Simulation summary

When the band of the antisymmetric Hf-N stretch of NH2 bonded to Hf (2 modes per cell) at the reacting site after the step N-HfCl(NH2)2* + NH3 → N-Hf(NH2)3* + HCl (earlier: HfCl4 binds at N-H and loses Cl as HCl, then NH3 replaces the grafted group's Cl with NH2, releasing HCl (twice)) on β-Si3N4(0001) covered with NH2 (6.0 nm⁻²) and NH (6.0 nm⁻²) (slab model with a cell area of 1.5 nm²) is calculated with DFT-PBEsol (remark: not checked against measurements; the product may have lower forms; less sure, as it couples to atoms that were held), the surface-normal component of the infrared intensity per cell is 3.2 km/mol.
We ran DFT-r2SCAN on vacancy-assisted Co migration in Mo3Al [Pm-3n, No. 223] (substitutional on the Mo site, paired with V_Mo) (remark: this method missed its lab check; an upper bound) and found that its Ea for diffusion at constant cv is 2.66 eV.
When the reaction Si-O + HF → Si-F + H-O of one molecule with one Si-O bond in CaMgSi2O6 glass (single site picked for low TS energy, d(Si–O) = 1.6 Å, attacked Si coordination 4 O, leaving O coordination 1 Si + 2 Ca, angles to the bond at that O = 94°, 134°) is calculated with PBE0-D3(BJ) on r2SCAN+rVV10 geometries (remark: not checked against measurements; a learned potential made the glass; other bonds change too; the search is unsure in glasses with a metal), the pre-reactive complex energy relative to the separated reactants (free molecule and empty glass) is -0.85 eV.
We ran r2SCAN with HSE06 band edges on the point defect Ar(i) in GaAl3P4 [P-43m, No. 215] (atomically ordered alloy) (remark: the carriers may be the host's own; a lower state may be missing) and found that its 0–0 transition energy for electron capture starting from charge state +2 is 1.32 eV, its lattice reorganization energy λ (e⁻ capture, initial q = +2) is 0.84 eV, its ⟨ħω⟩ (e⁻ capture, initial q = +2) is 21 meV, its Huang–Rhys factor S (lower bound, electron capture, q = +2) is 40.7 and its classical barrier for nonradiative electron capture in the +2 charge state is 0.07 eV.
We ran DFT-r2SCAN on an O atom (bonded to 1 In and 3 Zn; 2.76 Å from the defect) at an O vacancy (charge 0; the missing O was bonded to 1 In and 3 Zn; nearest metals Zn at 1.5 Å, Zn at 1.6 Å, Zn at 1.6 Å, In at 2.4 Å and Zn at 3.6 Å) in a-In–Ga–Zn–O with cation ratio In:Ga:Zn = 1:1:4 (remark: such values missed their lab check; a learned potential made the glass) and found that its C_Q (e²qQ/h) of ¹⁷O is 4.09 MHz and its electric-field-gradient (EFG) asymmetry η is 0.44.
We ran r2SCAN+rVV10 on (0001)-oriented wurtzite Al0.67Sc0.33N between short-circuited titanium-terminated TiN(111) electrodes (8 cation planes thick, ordered alloy with zigzag chains of the rarer cation, rock-salt TiN strained to fit the film, single domain, with Y in place of all the outermost cations at its top interface, polarized away from the top interface) (remark: not checked against measurements; the electrode is strained by up to 5.6%; carriers spilled into the film in r2SCAN+rVV10, so barriers and fields reflect a pinned band edge, not the interface) and found that its zero-field OOP polarization of the mid-film geometry (layered-hexagonal ref.) is 118.4 μC cm⁻² and its D-field in the middle of the film is 126.0 μC cm⁻².
We ran optB88-vdW on rev-vdW-DF2 geometries on an ordered monolayer of the thiol C11H24OS (R-SH → RS* + ½ H2, R = 11-hydroxyundecyl) on pristine (111) facet of Ag (1-molecule cell, 4.63 molecules/nm²) (remark: not checked against measurements; without the metal adatoms that real thiolates bind) and found that its grafting energy per molecule from the vapour onto the ungrafted surface (favourable when negative) is -2.07 eV.
We ran HISS on a near-interfacial O vacancy in the am-Al2O3/SnO(001) heterostructure (interface 2, depth 2.6 Å into a-Al2O3, 3 aluminum neighbors) (remark: one site in one model; shallow levels aren't counted; a lower structure may be missing) and found that its stable charge state q at EF = EV (SnO) is 2 e and its charge state with the lowest formation energy for EF at the CBM of SnO is 0.00 e.
We ran rev-vdW-DF2 on hydrogen transfer from adsorbed CH3CH2CHC to the Si-terminated (10-11) surface of hexagonal MoSi2 to form adsorbed CH3CHCHC (remark: not checked against measurements) and found that its ΔEr (each adsorbed species calculated separately) is 0.17 eV.
We ran dielectric-dependent range-separated hybrid r2SCAN on the V_Se–Rh_Pt defect complex in free-standing 1L 1T-PtSe2 (remark: such values missed their lab check) and found that its ε(0/+) − Ev is 0.52 eV, its Ec − ε(0/+) is 1.96 eV, its position of the +1/0 defect transition level relative to E_vac is -5.92 eV, its ε(−/0) − Ev is 1.46 eV, its Ec − ε(−/0) is 1.01 eV and its position of the 0/-1 defect transition level relative to E_vac is -4.98 eV.
We ran DFT-r2SCAN on substitutional Sn on Al sites at the (112)[1-10] symmetric tilt grain boundary of θ-phase CuAl2 (0.83 nm² per solute atom) (remark: not checked against measurements) and found that its segregation energy at the most stable site, relative to a substitutional site in bulk CuAl2 (negative = favorable segregation) is -0.29 eV.
When the Ga(Zr)–Al(Zr) center in monoclinic zirconium oxide [P2_1/c, No. 14] (charge -1, spin 1/2, about C1 symmetry, nucleus: O with 1 Al at 1.95 Å and 2 Zr at 2.04 to 2.05 Å, 2.38 Å from the atom with the most spin) is calculated with DFT-HSE06 (remark: this charge is never the stable one), the p-projected spin magnetization within the atom's PAW sphere is 0.095 electrons.